formula; space group; system; method; remark; γ_surf [J/m^2]
Fe2Zr3Si4; C2/m; (0 1 0) facet, 5.8 Å film; DFT (LDA); doubtful: it includes the strain energy of another functional's geometry; 2.66
Ba2InO4; I4/mmm; (0 0 1) facet, 6.6 Å film; DFT (PBEsol); -; 0.55